Compound & Space group & System & Functional & Result \\
\hline
monoclinic B1 Ga2 N4 Y1 & Pm, No. 6 & on the lattice of ScGa2BN4 & PBE & mean nearest-neighbour distance 1.783 Å; average distance from the Y site to its 4 nearest neighbors 2.183 Å \\
orthorhombic Ga1 Hf2 Li1 O6 & Pmm2, No. 25 & on the lattice of LiInHf2O6 & PBEsol & mean nearest-neighbour distance 1.999 Å; average distance from the Ga site to its 8 nearest neighbors 2.322 Å \\